TlUO2(HSeO3)(SeO3) (space group P21/c, No. 14); r2SCAN; electron density-of-states effective mass 47 m0; effective density of states in the conduction band at room temperature 8e+21 cm^-3; energy separation to the next conduction band 0.00 eV; effective mass (holes) 5.5 m0; effective hole mass for density of states calculations 11 m0; N_v at room temperature 9e+20 cm^-3
BaCr2O4 (space group Pmmn, No. 59); r²SCAN+U; electron density-of-states effective mass 0.94 m0; effective density of states in the conduction band at room temperature 2.3e+19 cm^-3; energy of the next same-spin conduction band above the lowest conduction band 0.08 eV; effective mass (holes) 6.2 m0; effective hole mass for density of states calculations 9.6 m0; N_v at room temperature 7.4e+20 cm^-3
CsZnAlAs2 (space group Cmme, No. 67); r²SCAN+rVV10; electron density-of-states effective mass 0.62 m0; effective density of states in the conduction band at room temperature 1.2e+19 cm^-3; energy separation to the next conduction band 0.00 eV; effective mass (holes) 0.78 m0; effective hole mass for density of states calculations 1.2 m0; N_v at room temperature 3.4e+19 cm^-3
Li5BiSi2O8 (space group C2, No. 5); r2SCAN; electron density-of-states effective mass 2.4 m0; effective density of states in the conduction band at room temperature 9.2e+19 cm^-3; energy separation to the next conduction band 1.01 eV; effective mass (holes) 2.7 m0; effective hole mass for density of states calculations 5.0 m0; N_v at room temperature 2.8e+20 cm^-3
SrAu2GeSe4 (space group I222, No. 23); r²SCAN+rVV10; electron density-of-states effective mass 0.48 m0; effective density of states in the conduction band at room temperature 8.3e+18 cm^-3; energy separation to the next conduction band 1.51 eV; effective mass (holes) 0.50 m0; effective hole mass for density of states calculations 0.68 m0; N_v at room temperature 1.4e+19 cm^-3
K6AgBr5 (space group C2/m); r²SCAN+rVV10; electron density-of-states effective mass 2.4 m0; effective density of states in the conduction band at room temperature 9.4e+19 cm^-3; energy separation to the next conduction band 0.24 eV; effective mass (holes) 8.9 m0; effective hole mass for density of states calculations 11 m0; N_v at room temperature 9.4e+20 cm^-3
K2CoH5 (space group P4/mmm, No. 123); r2SCAN; electron density-of-states effective mass 6.5 m0; effective density of states in the conduction band at room temperature 4.1e+20 cm^-3; energy separation to the next conduction band 1.86 eV; effective mass (holes) 19 m0; effective hole mass for density of states calculations 35 m0; N_v at room temperature 5.2e+21 cm^-3
Cs3TeF (space group Pm-3m); r²SCAN+rVV10; electron density-of-states effective mass 0.70 m0; effective density of states in the conduction band at room temperature 1.5e+19 cm^-3; energy separation to the next conduction band 0.00 eV; effective mass (holes) 1.2 m0; effective hole mass for density of states calculations 2.2 m0; N_v at room temperature 8e+19 cm^-3